## La1 O4 W1 (P2/c)
r2SCAN+U results
calculated electronic band gap: 1.55 eV

## Ir2 O6 Y1 (P-31m)
r²SCAN results
magnetization M: 0.00 μB/atom